Calculated properties

1. rhombohedral ThNF [R-3m], at 600 K: r2SCAN a-axis lattice thermal conductivity of a single 100 nm grain 3.8 W m⁻¹ K⁻¹, κL along b in a single 100 nm grain 3.8 W m⁻¹ K⁻¹, κL along c in a single 100 nm grain 1.8 W m⁻¹ K⁻¹